First-principles data

| compound | space group | system | method | result |
|---|---|---|---|---|
| SnY4AsS2 | P2/m, No. 10 | - | DFT-PBEsol | lowest optical phonon frequency at Γ (imaginary shown as negative) 85.61 cm-1 |
| MgCa4Te5 | R-3m, No. 166 | under 1.5 GPa pressure | DFT-r2SCAN | m_e* 0.38 m0 |
| SnCdBr6 | R-3, No. 148 | - | PET-OMAD-S (machine-learned potential) | K_0 23 GPa |
| InPd6V | P4/mmm, No. 123 | - | r2SCAN+D3(BJ) | theoretical band gap 0.00 eV |
| C3FN | P2_1/m, No. 11 | under 3 GPa pressure | HSE06+D3 | theoretical band gap 5.45 eV |
| PbW3 | Pm-3n, No. 223 | (111) biaxial strain, ε = +1.5% | DFT (LDA) | average DOS within approximately ±0.2 eV of the Fermi level 0.557 states/eV per atom; E_strain 6.707 meV per atom; average in-plane stress (σ_xx + σ_yy)/2 (tensile > 0) 4.172 GPa |
| VCuF6 | R-3, No. 148 | - | PET-MAD-S 1.6+D3(BJ) (machine-learned potential) | K_0 38 GPa |
| Ta2Sn2S7Se | P3m1 | +4.5% shear strain between [11-20] and [1-100] | optB88-vdW | theoretical band gap 0.00 eV |
| Sc2O3 | C2/m, No. 12 | sheared by +1.2% between the [001] and [010] axes | DFT-PBEsol | orientationally averaged effective hole mass (harmonic average) 2.508 m0; E_strain 0.360 meV per atom; stress in shear 0.794 GPa |
| Zn5Hg2S7 | I-4m2, No. 119 | -3% biaxial (001) strain at constant perpendicular cell length | DFT-HSE06 | theoretical band gap 1.84 eV |
| CdB2O4 | I4/m, No. 87 | uniaxial [001] strain of -3.6% | DFT-HSE06 | theoretical band gap 4.22 eV |
| ZnIn2Se4 | - | sheet | MACE-MPA-0 (machine-learned potential) | in-plane ⟨Y_2D⟩ 65.09 N/m |